trigonal LiGaSiF6 [P312, No. 149] by HSE06 => calculated E_gap 5.87 eV
tetragonal copper magnesium niobium oxide (CuMg30NbO32) [P4/mmm, No. 123] by HSE06 => calculated E_gap 1.79 eV
monoclinic strontium silver copper fluoride (SrAg2CuF6) [P2_1/c, No. 14] by HSE06 => calculated E_gap 3.78 eV
monoclinic C4HN7O3 [P2_1/c, No. 14] by HSE06 => calculated E_gap 3.25 eV
tetragonal GaMoO4F [P4/nmm, No. 129] by HSE06 => calculated E_gap 4.47 eV
trigonal RhSCl [P3m1, No. 156] by HSE06 => calculated E_gap 2.40 eV
monoclinic C2H6ClN3OS [P2_1/c, No. 14] by HSE06 => calculated E_gap 4.79 eV
hexagonal magnesium niobium selenide (MgNb3Se6) [P6_322, No. 182] by r²SCAN => calculated E_gap 0.00 eV
monoclinic thallium scandium tin selenide (Tl2Sc2SnSe6) [C2/m, No. 12] by r²SCAN+rVV10 => calculated E_gap 0.28 eV
orthorhombic potassium titanium fluoride (K3TiF8) [Cmcm, No. 63] by HSE06 => calculated E_gap 4.38 eV
Sc4GeN3 [P63/mmc] by r²SCAN => calculated E_gap 0.00 eV
monoclinic iron niobium telluride (FeNbTe3) [P2_1/m, No. 11] by HSE06 => calculated E_gap 0.32 eV